Simulation summary

| Crystal | Symmetry | System | Theory | Remark | Result |
|---|---|---|---|---|---|
| orthorhombic RuSbP | Pmn21, no. 31 | negative charge carriers (e⁻) | r²SCAN + spin-orbit coupling | The undoped crystal's own electrons and holes change the coefficient by 10 μV/K or more up to 10¹⁸ per cm³ at 300 K, up to 10²⁰ at 600 K and up to 10²⁰ at 900 K, and the second set's often at heavier doping and lower temperature too. Those values hang on the gap, and on giving electrons and holes the same relaxation time. r2SCAN usually makes a gap too narrow. HSE06 gives these bands a gap of 0.61 eV | Seebeck coefficient at 300 K and a carrier concentration of 1e+18 cm⁻³ -366 μV K⁻¹; Seebeck coefficient at 300 K and a carrier concentration of 1e+19 cm⁻³ -313 μV K⁻¹; Seebeck coefficient at 300 K and a carrier concentration of 1e+20 cm⁻³ -152 μV K⁻¹; Seebeck coefficient at 300 K and a carrier concentration of 1e+21 cm⁻³ -48 μV K⁻¹ |
| elpasolite-type (NH4)2NaInF6 | - | negative charge carriers (e⁻) | r²SCAN + spin-orbit coupling | - | Seebeck coefficient at 300 K and a carrier concentration of 1e+18 cm⁻³ -418 μV K⁻¹; Seebeck coefficient at 300 K and a carrier concentration of 1e+19 cm⁻³ -226 μV K⁻¹; Seebeck coefficient at 300 K and a carrier concentration of 1e+20 cm⁻³ -76 μV K⁻¹ |